Calculated properties

r2SCAN+rVV10 predicts that Pb<sub>2</sub>CuUSe<sub>5</sub> (space group Cmc2<sub>1</sub>, No. 36) has an energy above hull (E<sub>hull</sub>) of 22 meV per atom, a cohesive energy per atom of 4.16 eV atom⁻¹, a ρ<sub>calc</sub> of 7.83 g/cm3 and a formation energy with SOC of -0.807 eV atom⁻¹.